{"compound": "4H-SiC", "space_group": "No. 186", "system": "magnesium-on-silicon substitution neighboring a magnesium-on-silicon substitution (Mg_Si–Mg_Si), hexagonal and quasi-cubic Si sites, net spin 2 μB at charge 0 and 3 μB at charge -1, metastable configuration at charge 0", "method": "r2SCAN", "remark": "may be a broken-symmetry spin state; the spin is unsure; such values missed their lab check", "PL band width W(0 K) for electron capture by the 0 state [eV]": 0.28}